Calculated properties

ωB97M-V//ωB97X-D3(BJ) predicts that the gas-phase dissociative electron attachment e⁻ + TaCl5(NMe3) → TaCl4(NMe3)⁻ + Cl (remark: not checked against measurements) has a thermochemical threshold at 0 K of 1.76 eV. rev-vdW-DF2//r2SCAN+rVV10 predicts that Zr(NMe2)4 adsorbed on amorphous InGaZnO4 with 6.9 OH per nm² (coverage 0.86 per nm², reacted: ZrC8H25N4 (with H from the surface, on Ga and O)) (remark: not checked against measurements; one small patch, and a learned potential made the glass; the surface is metastable, as it has a lower form; other products may be lower) has an energy of reactive adsorption from the gas phase, negative for exothermic adsorption of -3.36 eV. r2SCAN gives an In atom (bonded to 5 O; 3.08 Å from the defect) at interstitial H (charge -1; as a hydroxyl; nearest metals In at 2.6 Å, In at 2.7 Å, In at 2.7 Å, Zn at 2.8 Å and Ga at 2.9 Å) in amorphous In-Ga-Zn oxide (In:Ga:Zn = 5:1:6) (remark: not checked against measurements; a learned potential made the glass; metals trap two of the electrons, and in HSE06 such forms are almost never as stable as charge +1; includes a lasting rearrangement of the glass; without the cell's charged background, about 0.2 eV higher per unit of positive charge; with the core hole its sign may differ) an initial-state ΔBE(In 1s) vs. the In mean in the defect-free film of -0.16 eV and an initial-state ΔBE(In 1s) vs. the same atom without the defect of 0.10 eV. r2SCAN gives interstitial H next to interstitial N in wurtzite GaN (P63mc) (charge 0, C1 symmetry, local vibrational mode: the 7th highest of 8, in a phonon gap) a fraction of the mode's kinetic energy on one N atom 1.02 Å from the defect H atom of 0.41, a fraction of the mode's kinetic energy localized on the defect's N atom of 0.23, a mode KE fraction on one Ga (1.87 Å from defect N) of 0.09, a squared amplitude of the normalized mass-weighted eigenvector on a Ga atom close to the defect of 0.06, a fraction of the mode's kinetic energy localized on the defect's H atom of 0.04 and a mode KE fraction on one Ga (1.86 Å from defect N) of 0.03. r2SCAN predicts that the point defect $\mathrm{Ti_{i}}$ in baddeleyite-type hafnium oxide (total spin moment of 1 μB in the +1 charge state and 0 μB in the 0 charge state) (remark: the spin is unsure; such barriers missed their lab check, and real ones can be far lower) has a classical electron-capture energy barrier from the crossing of the configuration-coordinate curves, initial charge +1 of 0.00 eV and a Marcus barrier for electron capture in charge state +1 of 0.01 eV. r2SCAN+rVV10 predicts that the reaction NH3(g) + CH3* → NH2* + CH4(g) (exchange with a surface group; the molecule's H atom bonds to the surface group's C atom, and the rest of the molecule stays on the surface) at a surface Ga atom on otherwise bare Al$_{0.5}$Ga$_{0.5}$N(10-10) (H* on an N next to the site, 1.27 nm² cell) (remark: one random arrangement of the alloy) has a ΔZPE_ads before reaction of 0.11 eV and a ZPE correction to the reaction energy, separated reactants → separated products of 0.00 eV. RPBE on rescaled rev-vdW-DF2 geometries gives B in place of one Ru atom in the top plane of the Ru(10-10) surface (remark: the same calculation in rev-vdW-DF2 missed its lab check on pure metals) a substitution energy E$_{sub}$ with BH$_{3}$ gas minus 3/2 H$_{2}$ as the B reservoir and solid Ru as the Ru reservoir of -1.00 eV and a segregation energy ΔE$_{seg}$ referenced to a like site 4.6 Å beneath the surface (negative values favour this site) of -2.09 eV. ωB97M-V/SMD//B3LYP-D4 gives the aqueous cleavage of the Si-N bond of Si(NH2)3-NHSiH3 (a cluster model of silicon nitride) by two HF (3 further explicit waters, etchant at 1 mol/L, its parts already together, associative path) (remark: this method missed its lab check; in ωB97M-V/SMD it lies below a neighboring minimum, so is no barrier from that side) a TS4 Gibbs energy ΔG referenced to the separate reactants at 25 °C (transfer of hydrogen) of -62.5 kJ/mol. PBEsol (partly with r2SCAN force constants) + T-matrix and Boltzmann transport predicts that the point defect $\mathrm{W_{In}}$ in bixbyite indium oxide (indium site of C2 point symmetry, charge q = +3, scattering from mobile carriers omitted, [defect] = 1 × 10²⁶ m⁻³) (remark: the same calculation in r2SCAN missed its lab check on dopants that give free carriers) has an average phonon-defect relaxation rate 1/τ at 0.5 THz, mass mismatch only of 0.0063 ns⁻¹, an average phonon-defect relaxation rate 1/τ at 1 THz, mass mismatch only of 0.11 ns⁻¹, an average phonon-defect relaxation rate 1/τ at 1.5 THz, mass mismatch only of 0.71 ns⁻¹, an average phonon-defect relaxation rate 1/τ at 2 THz, mass mismatch only of 3.4 ns⁻¹, an average phonon-defect relaxation rate 1/τ at 3 THz, mass mismatch only of 22 ns⁻¹ and an average phonon-defect relaxation rate 1/τ at 4 THz, mass mismatch only of 23 ns⁻¹. optB88-vdW//r2SCAN+rVV10 gives the reaction [C2H3O2]* + AlMe3 → Me* + [C2H3O2]AlMe2* (AlMe3 = trimethylaluminium) at a full inhibitor layer of acetic acid (bound by AcOH + OH* → C2H3O2* + H2O; 5.4 per nm²) on amorphous Al$_{2}$O$_{3}$ film surface with an areal OH density of 7.2/nm² (A = 1.11 nm² per cell) (remark: not checked against measurements; from a constrained structure, not a true saddle; one patch of a glass that a learned potential made; the reference layer relaxed to a lower form; the slab has a lower form) an apparent barrier (transition state vs. separated reactants) of 0.79 eV and an activation barrier from the adsorbed state of 2.09 eV. r2SCAN+rVV10//rev-vdW-DF2 predicts that AlI2 adsorbed on Mo(321) (remark: the same calculation in rev-vdW-DF2 missed its lab check; a bond is so stretched that an adsorbate may be little more than its pieces; some starts fell apart, so it may be short-lived) has a formation energy relative to Al(s), HI(g) and H$_{2}$(g) of -4.84 eV. RPBE + Boltzmann transport predicts that α-ThSi2-type lanthanum disilicide (remark: the same calculation in r2SCAN missed its lab check) has an electrical resistivity due to phonon scattering at 295 K, current along a of 25.2 μΩ cm, a phonon-limited electrical resistivity along c at 295 K of 24.8 μΩ cm and a direction-averaged phonon-limited resistivity at 295 K of 25.1 μΩ cm.